Computed values

According to RPBE, chlorine at the coincidence-lattice interface of iridium (111) with the nitrogen-terminated (0001) face of WC-type TaN (1 solute per 1.02 nm², 16:13 surface unit cell match, twist angle 13.9°, TaN strain 2.7% and 2.7%) (remark: the same calculation in r2SCAN missed its lab check; an idealized interface, with no sites tried inside the TaN; the fracture surfaces are metastable) has a solute-induced change in the work of separation per solute atom in the Rice-Wang model, solute on the TaN side after fracture (negative = embrittling) of -4.22 eV. According to r²SCAN+rVV10, the band of the Hf-O stretch of O bonded to Hf and two Zn (mixed with the symmetric Zn-O stretch of O bonded to Hf and two Zn; one mode per cell) at the reacting site before the step O-H* + O-HfCl3* → (O)2HfCl2* + HCl (earlier: HfCl4 binds at O-H and loses Cl as HCl) on amorphous InGaZnO4 surface with 6.9 OH groups per nm² (simulation cell of 1.2 nm²) (remark: not checked against measurements; one small patch, and a learned potential made the glass) has an IIR per cell (E ⊥ surface) of 85 km/mol.